Computed values

Crystal	Case	Functional	Remark	Result
nitrogen vacancy near the interface of (0001)-oriented GaN with Al2SiO5	0.8 Å into the GaN from interface 2, the N face, (000-1), of GaN against Al2SiO5, total charge +1, reaction: among the atoms of the N vacancy + H2, a step that breaks Ga-H and Si-H and forms Ga-H and Si-H	HSE06	one path at one site in one model; a more direct path may be much lower; not checked against measurements	forward activation energy 0.99 eV; energy of the transition state relative to the final state 0.99 eV
nitrogen vacancy near the interface of (0001)-oriented Al0.25Ga0.75N with Al2O3	0.9 Å into the Al0.25Ga0.75N from interface 2, the N face, (000-1), of Al0.25Ga0.75N against Al2O3, total charge +2, reaction: H in the N vacancy → the vacancy + H on a nearby anion	HISS	one path at one site in one model; not checked against measurements	forward activation energy 2.13 eV
•O=Al2 center near the interface of a-Al2O3 with single-layer MoS2	1.2 Å into the amorphous Al2O3 from interface 1, total charge 0, reaction: O-H → bare O + H on a nearby anion	RPBE	one path at one site in one model; not checked against measurements	forward activation energy 0.10 eV
missing O atom near the interface of amorphous Hf0.5Zr0.5O2 with amorphous SiO2	1.2 Å into the amorphous Hf0.5Zr0.5O2 from interface 1, total charge 0, reaction: the O vacancy + H2 → 2 H on its cations	r2SCAN	one path at one site in one model; the H2 is bound to the site; the start differs between HSE06 and r2SCAN; not checked against measurements	forward activation energy 0.10 eV; reaction energy -1.80 eV
N3≡Ga• dangling bond near the SiO2/Al0.25Ga0.75N polar-face interfaces	0.6 Å into the Al0.25Ga0.75N from interface 1, the metal face, (0001), of Al0.25Ga0.75N against SiO2, total charge 0, reaction: among the atoms of Ga• + H2S, a step that breaks Ga-O and S-H and forms Al-S, Ga-O and O-H	RPBE	one path at one site in one model; a more direct path may be much lower; not checked against measurements	forward activation energy 0.88 eV; energy of the transition state relative to the final state 1.21 eV
vacant O site near the amorphous SiO2/monolayer MoS2 interface	8.0 Å into the amorphous SiO2 from interface 1, total charge 0, reaction: Si-Si + H2O → Si-OH + H-Si	HISS	one path at one site in one model; may include a change elsewhere in the stack; not checked against measurements	forward activation energy 1.00 eV; energy of the transition state relative to the final state 3.32 eV; reaction energy -2.31 eV
near-interfacial O vacancy in the Al2O3/InP(001) heterostructure (In-terminated substrate)	0.1 Å into the amorphous Al2O3 from interface 1, the upper cation-terminated (001) face of InP against Al2O3, total charge +2, reaction: H in the O vacancy + H on a nearby anion → the vacancy + H2	r2SCAN	one path at one site in one model; the reactants have a lower arrangement; not checked against measurements	forward activation energy 2.36 eV; reaction energy 1.51 eV
Si dangling bond back-bonded to two Si and one O near the HfSiO4/Si(001) interface	0.7 Å into the Si from interface 1, the upper (001) face of Si against HfSiO4, total charge 0, reaction: among the atoms of Si• + HCl, a step that breaks O-Hf and O-H and forms Si-H and Si-Cl	HSE06	one path at one site in one model; a more direct path may be much lower; the start was held apart, and is no minimum; not checked against measurements	forward activation energy 0.48 eV
an O vacancy near the interface of SiO2 on Si0.5Ge0.5(001) strained to Si	2.0 Å into the amorphous SiO2 from interface 1, total charge +1, reaction: among the atoms of Si-H-Si, a step that breaks Si-H and forms Si-Si and O-H	r2SCAN	one path at one site in one model; a more direct path may be much lower; not checked against measurements	forward activation energy 2.70 eV
SiO2 on Si(001)	Si dangling bond (backed by three Si, a centre of the Pb family) near the interface, 0.9 Å into the Si from interface 1, total charge 0, reaction: Si-F + H2O → Si-OH + HF	RPBE	one path at one site in one model; the reactants have a lower arrangement; not checked against measurements	forward activation energy 0.72 eV
host N atom near the interface of Si3N4 on Si(001)	2.3 Å into the amorphous Si3N4 from interface 2, total charge +1, reaction: H in a bond of the channel → H on the interface's N	HSE06	one path at one site in one model; not checked against measurements	forward activation energy 2.22 eV; energy of the transition state relative to the final state 2.01 eV; reaction energy 0.21 eV
SiO2 on Si0.75Ge0.25(001) strained to Si	Si dangling bond (backed by two Si and one Ge, a model of the Pb1 centre) near the interface, 1.0 Å into the Si0.75Ge0.25 from interface 1, total charge 0, reaction: Si-F + H2O → Si-OH + HF	RPBE	one path at one site in one model; a higher saddle may be missing; not checked against measurements	forward activation energy 1.43 eV; energy of the transition state relative to the final state 1.11 eV
an O vacancy near the interface of amorphous Y2O3 on amorphous SiO2	1.3 Å into the amorphous Y2O3 from interface 1, total charge 0, reaction: among the atoms of the O vacancy + H2, a step that breaks Y-O, Y-H, Y-O and Y-H and forms Y-H, Y-O, Y-H and Y-H	HSE06	one path at one site in one model; a more direct path may be much lower; an end point may not be fully relaxed; more than one step, with one saddle converged; not checked against measurements	forward activation energy 1.41 eV
an N dangling bond (backed by two Si and one Al) near the interface of Si3N4 on the polar faces of Al0.25Ga0.75N	1.2 Å into the amorphous Si3N4 from interface 1, the metal face, (0001), of Al0.25Ga0.75N against Si3N4, total charge 0, reaction: N-H → bare N + H on a nearby anion	RPBE	one path at one site in one model; not checked against measurements	forward activation energy 0.52 eV; energy of the transition state relative to the final state 0.61 eV; reaction energy -0.10 eV
an O vacancy near the interface of orthorhombic Hf0.5Zr0.5O2(100) on amorphous Al2O3	0.8 Å into the orthorhombic Hf0.5Zr0.5O2 from interface 1, total charge +1, reaction: H in the O vacancy → the vacancy + H on a nearby anion	r2SCAN	one path at one site in one model; a higher saddle may be missing; not checked against measurements	forward activation energy 3.90 eV
near-interface Si-O bond (regular, non-defective) in SiO2 on polar-face 4H-SiC, structural model 3	0.2 Å into the amorphous SiO2 from interface 1, the Si face, (0001), of 4H-SiC against SiO2, total charge 0, reaction: Si-O + H2 → Si-H + H-O	r2SCAN+rVV10	one path at one site in one model; not checked against measurements	forward activation energy 2.07 eV; energy of the transition state relative to the final state 1.83 eV; reaction energy 0.24 eV
near-interface N dangling bond back-bonded to three Ga atoms in Al2O3/GaN(0001)	1.0 Å into the GaN from interface 2, the N face, (000-1), of GaN against Al2O3, total charge 0, reaction: N-H → bare N + H on a nearby anion	RPBE	one path at one site in one model; not checked against measurements	forward activation energy 1.62 eV; energy of the transition state relative to the final state 0.06 eV; reaction energy 1.57 eV
a Si dangling bond (backed by two Si and one O) near the interface of Al2O3 on Si(001)	0.6 Å into the Si from interface 2, the lower (001) face of Si against Al2O3, total charge 0, reaction: Si-H + H2O → Si-OH + H2	HISS	one path at one site in one model; not checked against measurements	forward activation energy 1.57 eV; energy of the transition state relative to the final state 1.81 eV; reaction energy -0.24 eV
O vacancy in the near-interface region of SiO2 on polar-face GaN	6.1 Å into the amorphous SiO2 from interface 1, the Ga face, (0001), of GaN against SiO2, total charge +1, reaction: Si-H-Si → Si-Si + H on a nearby anion	HISS	one path at one site in one model; more than one step, with one saddle converged; not checked against measurements	forward activation energy 2.24 eV
Ge dangling-bond centre with two Ge and one Si neighbours near the interface of SiO2 and relaxed Si0.25Ge0.75(001)	0.5 Å into the Si0.25Ge0.75 from interface 2, total charge 0, reaction: Ge• + HF → Ge-F + H	HISS	one path at one site in one model; the released atom ends up bonded, not free; not checked against measurements	forward activation energy 1.41 eV; energy of the transition state relative to the final state 1.59 eV; reaction energy -0.18 eV
near-interface Hf-O bond (regular, non-defective) in the HfO2/Si(001) stack	1.7 Å into the amorphous HfO2 from interface 1, the upper (001) face of Si against HfO2, total charge 0, reaction: among the atoms of Hf-O + HF, a step that breaks Si-O, O-Hf, O-H and Hf-F and forms Si-F, O-H and O-Hf	RPBE	one path at one site in one model; a more direct path may be much lower; an end point may not be fully relaxed; not checked against measurements	forward activation energy 2.25 eV; energy of the transition state relative to the final state 0.84 eV
missing O atom near the interface of amorphous ZrO2 with amorphous Al2O3	0.6 Å into the amorphous ZrO2 from interface 1, total charge +2, reaction: H in the O vacancy + H on a nearby anion → the vacancy + H2	r2SCAN	one path at one site in one model; the start is hardly a minimum; the reactants have a lower arrangement; not checked against measurements	forward activation energy 0.02 eV
missing O atom near the interface of amorphous La2O3 with amorphous SiO2	1.2 Å into the amorphous SiO2 from interface 1, total charge +1, reaction: Si-H-Si → Si-Si + H on a nearby anion	r2SCAN	one path at one site in one model; an end point may not be fully relaxed; not checked against measurements	forward activation energy 1.99 eV
near-interfacial V_O center in the Al2O3 (amorphous)/β-Ga2O3(-201) stack	3.1 Å into the β-Ga2O3 from interface 2, total charge +1, reaction: H in the O vacancy → the vacancy + H on a nearby anion	HSE06	one path at one site in one model; not checked against measurements	forward activation energy 2.28 eV; energy of the transition state relative to the final state 1.20 eV; reaction energy 1.08 eV